Compound, Symmetry, Case, Theory, Remark, Result
monoclinic Nb2VC2, "C2/m, monoclinic", "(001) surface, 11.0 Å film", DFT (PBEsol), -, D(E) averaged from about 0.2 eV below to about 0.2 eV above EF 0.672 states/eV per atom
monoclinic CuIrS2, "P2/m, monoclinic", -, DFT (PBEsol), -, D(E) averaged from about 0.2 eV below to about 0.2 eV above EF 0.129 states/eV per atom
tetragonal Ta2NbSi2, "P4/mbm, tetragonal", -, DFT (LDA), -, D(E) averaged from about 0.2 eV below to about 0.2 eV above EF 0.626 states/eV per atom
monoclinic PtAg2, "P2/m, monoclinic", "(100) surface, 20.8 Å film", BEEF-vdW, -, D(E) averaged from about 0.2 eV below to about 0.2 eV above EF 0.409 states/eV per atom
tetragonal Hf2TaNi, "P4/mmm, tetragonal", "(110) surface, 6.6 Å film", DFT (LDA), -, D(E) averaged from about 0.2 eV below to about 0.2 eV above EF 1.000 states/eV per atom
monoclinic ZrSnSe4, "C2/m, monoclinic", "freestanding sheet, 2 layers", r2SCAN+rVV10, -, D(E) averaged from about 0.2 eV below to about 0.2 eV above EF 0.170 states/eV per atom
Ag5Cu2, I4/mmm, "(110) surface, 10.0 Å film", DFT (r2SCAN), -, D(E) averaged from about 0.2 eV below to about 0.2 eV above EF 0.309 states/eV per atom
monoclinic Zr6C3N2, "C2/m, monoclinic", "(110) surface, 4.7 Å film", DFT (LDA), -, D(E) averaged from about 0.2 eV below to about 0.2 eV above EF 0.626 states/eV per atom
tetragonal Au2Al, "I4_1/amd, tetragonal", "(001) surface, 5.7 Å film", DFT (LDA), -, D(E) averaged from about 0.2 eV below to about 0.2 eV above EF 0.421 states/eV per atom
trigonal Sc4C2F3, "P-3m1, trigonal", -, HSE06+D3(BJ), -, D(E) averaged from about 0.2 eV below to about 0.2 eV above EF 0.262 states/eV per atom
cubic MnAu2Zn, "Fm-3m, cubic", -, optPBE-vdW, -, D(E) averaged from about 0.2 eV below to about 0.2 eV above EF 0.464 states/eV per atom; Fermi velocity averaged over the Fermi surface 7.664 10⁵ m/s; spin polarization near the Fermi level -34.72 %; maximum local spin moment 3.793 μB
cubic CrIr3, "Pm-3m, cubic", "(111) surface, 6.5 Å film", HISS, -, D(E) averaged from about 0.2 eV below to about 0.2 eV above EF 0.505 states/eV per atom; maximum local spin moment 3.562 μB
tetragonal SrCa2Ga2, "P4/mbm, tetragonal", -, BLYP, doubtful, D(E) averaged from about 0.2 eV below to about 0.2 eV above EF 0.652 states/eV per atom
tetragonal Sc3HfCu2, "P4/mmm, tetragonal", -, r2SCAN+SOC, -, D(E) averaged from about 0.2 eV below to about 0.2 eV above EF 0.823 states/eV per atom
monoclinic TiWO3, "C2/m, monoclinic", "(100) surface, 5.2 Å film", DFT (r2SCAN), -, D(E) averaged from about 0.2 eV below to about 0.2 eV above EF 0.546 states/eV per atom
Ni2Al5, -, "film, in (001) orientation,, about 10 Å thick, with Ti for the outermost Al", DFT (r2SCAN), -, D(E) averaged from about 0.2 eV below to about 0.2 eV above EF 0.531 states/eV per atom
monoclinic PdZrMoSe6, "Cm, monoclinic", "freestanding sheet, 2 layers", MS1, -, D(E) averaged from about 0.2 eV below to about 0.2 eV above EF 0.260 states/eV per atom
monoclinic Hf2CuGe, "P2_1/m, monoclinic", "(010) surface, 3.7 Å film", SCAN+rVV10, -, D(E) averaged from about 0.2 eV below to about 0.2 eV above EF 1.102 states/eV per atom
cubic MnCu2Ga, "Fm-3m, cubic", "(110) surface, 4.1 Å film", hybrid DFT (HSE06), -, D(E) averaged from about 0.2 eV below to about 0.2 eV above EF 0.307 states/eV per atom; spin polarization near the Fermi level -4.54 %; maximum local spin moment 4.422 μB
RuFeRhGa, F-43m, -, WC, -, D(E) averaged from about 0.2 eV below to about 0.2 eV above EF 0.513 states/eV per atom; Fermi velocity averaged over the Fermi surface 3.492 10⁵ m/s; spin polarization near the Fermi level 76.30 %; maximum local spin moment 3.038 μB
tetragonal YTiNbIr2, "I-4m2, tetragonal", "(100) surface, 6.5 Å film", DFT (r2SCAN), -, D(E) averaged from about 0.2 eV below to about 0.2 eV above EF 1.006 states/eV per atom
SrCuSn2, Cmcm, "(001) surface, 6.8 Å film", DFT (PBEsol), doubtful, D(E) averaged from about 0.2 eV below to about 0.2 eV above EF 0.618 states/eV per atom
tetragonal HfPd2Ag, "P4/mmm, tetragonal", "(110) surface, 4.8 Å film", DFT (PBEsol), -, D(E) averaged from about 0.2 eV below to about 0.2 eV above EF 0.477 states/eV per atom
tetragonal InGa2Sn, "P4/nmm, tetragonal", "(101) surface, 8.2 Å film", hybrid DFT (HSE06), -, D(E) averaged from about 0.2 eV below to about 0.2 eV above EF 0.433 states/eV per atom